transition-state theory on RPBE with r²SCAN+rVV10's prefactor gives a single Fe adatom on the Rh(100) surface (remark: the same calculation in r2SCAN+rVV10 missed its lab check on barriers) a k_hop per path along the easiest direction (T = 25 °C) of 0.11 s⁻¹, a k_hop per path along the easiest direction (T = 100 °C) of 60 s⁻¹, a k_hop per path along the easiest direction (T = 250 °C) of 75000 s⁻¹ and a k_hop per path along the easiest direction (T = 400 °C) of 3.9e+06 s⁻¹.
transition-state theory on r²SCAN+rVV10 with PBEsol's prefactor gives a single V adatom on the Ru(10-10) surface (remark: this method missed its lab check on barriers; the slab's magnetism may be an artefact) a k_hop per path along the easiest direction (T = 25 °C) of 6.2e+07 s⁻¹, a k_hop per path along the easiest direction (T = 100 °C) of 5.7e+08 s⁻¹, a k_hop per path along the easiest direction (T = 250 °C) of 7.2e+09 s⁻¹ and a k_hop per path along the easiest direction (T = 400 °C) of 2.9e+10 s⁻¹.